Calculated properties

According to HSE06, a neutral S vacancy (site 2 of 2) in Sc5PS4 in Immm (30-atom cell) has a DOS within ~0.4 eV of EF of 0.396 states/eV per atom. According to PBEsol, LaNiO3 in Imma has a DOS within ~0.4 eV of EF of 0.384 states/eV per atom, a spin polarisation in the vicinity of the Fermi level of -13.38 % and a maximum spin magnetic moment on a single atom of 0.241 Bohr magnetons.